First-principles data

MoO2Br2 adsorbed on the Br-precovered (6.5 nm⁻²), Si-terminated (112) surface of tetragonal MoSi2, 1.24 nm² cell
functional: optB88-vdW//rev-vdW-DF2
remark: the same calculation in rev-vdW-DF2 missed its lab check on clean surfaces; the surface itself rearranges; it may split as it lands; an adsorbed state may be short-lived; the layer has a lower arrangement that the search missed
change in adsorption energy from the clean surface (positive if weaker): 1.04 eV